crystal; symmetry; case; experiment; method; result
rhombohedral ordered MgSe0.5Te0.5; R-3m; -; -; HSE06 hybrid DFT; calculated lowest direct bandgap 2.079 eV
trigonal GaAl2PAs2; P3m1; -; -; ωB97X; calculated lowest direct bandgap 6.792 eV
CsHF; C2/m; at 3 GPa; -; HSE06 hybrid DFT; calculated lowest direct bandgap 7.344 eV
orthorhombic In2AlAs3; Imm2; -; -; PBEsol+D3(BJ); calculated lowest direct bandgap 0.256 eV
cubic Rb2LiAlF6; Fm-3m; -; -; evGW0@PBEsol; calculated lowest direct bandgap 11.97 eV
rhombohedral InGaO3; R3c; +1.5% biaxial strain in the (0001) plane, other dimensions held; unstrained InGaO3 (β-Ga2O3 type, C2/m): band gap 3.3 eV (approximate); PBE0; calculated lowest direct bandgap 3.939 eV
AgCd2InS4; I-42m; -4.5% biaxial strain in the (001) plane; -; r2SCAN meta-GGA; calculated lowest direct bandgap 1.087 eV
tetragonal Mg3Cd2ZnSe6; P-4m2; -; -; SCAN0; calculated lowest direct bandgap 3.491 eV
SrAl2Te4; I422; -; -; HSE06 hybrid DFT; calculated lowest direct bandgap 2.329 eV
rhombohedral YAl3O6; R3; +0.75% uniaxial strain along [0001]; -; WC; calculated lowest direct bandgap 5.085 eV
rock salt indium nitride; -; -2.4% biaxial strain in the (110) plane; unstrained InN (wurtzite, P63mc): band gap 0.7 eV (298 K, approximate); HSE06 hybrid DFT; "calculated lowest direct bandgap 2.043 eV; energy difference ΔE with respect to the unstrained lattice 18.71 meV atom⁻¹; avg. in-plane stress (+ = tension) -10.29 GPa"
orthorhombic N2O (nitrous oxide); Pnma; at 4 GPa; -; HSE06+D3; calculated lowest direct bandgap 7.474 eV